Calculations on the point defect Sn<sub>Al</sub> in GaAlSb<sub>2</sub> [P-4m2, no. 115] (chemically ordered alloy) with r2SCAN+rVV10 yield a Bader charge of the Sn atom (defect charge +1) of 0.39 e.